Within r2SCAN meta-GGA, an In atom (with a share of the trapped electrons; neighbours O at 2.12, 2.20 and 2.20 Å; nearest metal In at 2.88 Å; 5.23 Å from the defect) at interstitial H (charge -1; as a hydroxyl; nearest metals In at 2.5 Å, Ga at 2.5 Å, Ga at 2.6 Å, Zn at 2.6 Å and In at 3.1 Å) in low-density amorphous InGaZnO4 (5.53 g/cm³) (remark: such values missed their lab check, which had only other elements; a learned potential made the glass; metals trap two of the electrons, and in HSE06 such forms are almost never as stable as charge +1; includes a lasting rearrangement of the glass) is found to have a ¹¹⁵In quadrupolar coupling constant C_Q of 403 MHz and an asymmetry ηQ of the quadrupole coupling tensor of 0.63.